Calculated properties

Crystal  Symmetry  System  observed  Theory  Remark  Result
Li4AuNI2  Immm  -  -  DFT (PBEsol)  doubtful  mean electronic dielectric constant ε∞ 5.419; n_avg (long-wavelength limit, mean over directions) 2.328
ordered CdS₀.₆Te₀.₄  C2, no. 5  -  -  r2SCAN meta-GGA  doubtful  mean electronic dielectric constant ε∞ 6.441; n_avg (long-wavelength limit, mean over directions) 2.538
ordered Mg₀.₅Zn₀.₅KHF₂  I4/mmm, no. 139  -  -  DFT (PBEsol)  -  mean electronic dielectric constant ε∞ 2.568; n_avg (long-wavelength limit, mean over directions) 1.603; refractive index difference ne − no 0.070
CdCN₂ (cadmium cyanamide)  R3̄m, no. 166  -  -  r2SCAN meta-GGA  -  mean electronic dielectric constant ε∞ 4.143; n_avg (long-wavelength limit, mean over directions) 2.035; refractive index difference ne − no 0.648
BSb (boron antimonide)  P4₂/mnm, no. 136  -  -  r2SCAN meta-GGA  doubtful  mean electronic dielectric constant ε∞ 10.33; n_avg (long-wavelength limit, mean over directions) 3.213
Cs₂Al₂Sb₂S  C2/m, no. 12  -  -  DFT (PBEsol)  doubtful  mean electronic dielectric constant ε∞ 7.320; n_avg (long-wavelength limit, mean over directions) 2.705
LaLuS₂F₂  C2/m, no. 12  -  -  DFT (PBEsol)  -  mean electronic dielectric constant ε∞ 5.976; n_avg (long-wavelength limit, mean over directions) 2.445
KCN  Pmmn  -  KCN (Fm-3m): refractive index 1.41 (single crystal, at 589 nm, 298 K)  DFT-LDA  -  mean electronic dielectric constant ε∞ 2.112; n_avg (long-wavelength limit, mean over directions) 1.453
AlSbO₄ (aluminum antimonate)  P2₁/c, no. 14  at the lattice parameters of ScSbO₄  -  DFT (PBEsol)  doubtful  mean electronic dielectric constant ε∞ 4.855; n_avg (long-wavelength limit, mean over directions) 2.203
cadmium beryllium sulfide (Cd₄BeS₅)  I4̄m2, no. 119  -  -  DFT (PBEsol)  doubtful  mean electronic dielectric constant ε∞ 6.215; n_avg (long-wavelength limit, mean over directions) 2.493
MgTiO₃ (magnesium metatitanate)  Cmc2₁, no. 36  -  MgTiO3 (geikielite (hexagonal), R-3): refractive index 2.19 (mean index)  r2SCAN meta-GGA  -  mean electronic dielectric constant ε∞ 4.860; n_avg (long-wavelength limit, mean over directions) 2.204
ordered ZnAl₁.₅Ga₀.₅O₄  R3̄m, no. 166  -  -  DFT (PBEsol)  -  mean electronic dielectric constant ε∞ 3.666; n_avg (long-wavelength limit, mean over directions) 1.915; refractive index difference ne − no 0.030
Tl₃VSe₂S₂  Fmm2, no. 42  -  -  r2SCAN meta-GGA  -  mean electronic dielectric constant ε∞ 7.679; n_avg (long-wavelength limit, mean over directions) 2.771
Fr₂KIBr₂  C2/m, no. 12  -  -  r2SCAN meta-GGA  -  mean electronic dielectric constant ε∞ 2.604; n_avg (long-wavelength limit, mean over directions) 1.614
tin lead chloride (SnPbCl₄)  P1̄, no. 2  -  -  DFT (PBEsol)  -  mean electronic dielectric constant ε∞ 4.655; n_avg (long-wavelength limit, mean over directions) 2.158
barium magnesium oxide (Ba₃MgO₄)  R3̄c, no. 167  -  -  r2SCAN meta-GGA  -  mean electronic dielectric constant ε∞ 3.853; n_avg (long-wavelength limit, mean over directions) 1.963; refractive index difference ne − no 0.058